First-principles data

Ir(111)-(2×2) with 0.25 ML of O in fcc sites, F atom (bonded to C, and to Ir of the surface) of intact adsorbed CF3, adsorption density 0.98 nm⁻² | r2SCAN on r2SCAN+rVV10 geometries (remark: a bond of the surface opens) | ground-state q_Bader(F) -0.62 e | Bader charge of F with the core hole (hole charge included) 0.03 e | adsorbate Bader electron gain in the core-hole state (overstates charge transfer) 0.37